wurtzite GaN (space group P63mc), Fe on Ga's site next to interstitial Be, charge +1, spin 2, about Cs symmetry, nucleus: Ga with 4 N at 1.92 to 1.96 Å, 2.98 Å from the atom with the most spin, mean of 2 alike
functional: r²SCAN on HSE06 geometries
nuclear quadrupole coupling constant (NQCC) of gallium-69: 6.04 MHz
Voronoi atomic spin population ρ: 0.010 electrons

β-Ga2O3 (space group C2/m), F on O's site next to Ti on Ga's site, charge +1, spin 1/2, on the O site with 3 Ga at a mean 1.91 Å and the Ga site with 6 O at a mean 2.00 Å, about C1 symmetry, nucleus: Ga with 4 O at 1.82 to 1.87 Å, 3.39 Å from the atom with the most spin
functional: DD-PBE0 on HSE06 geometries
nuclear quadrupole coupling constant (NQCC) of gallium-69: 16.7 MHz
Voronoi atomic spin population ρ: 0.001 electrons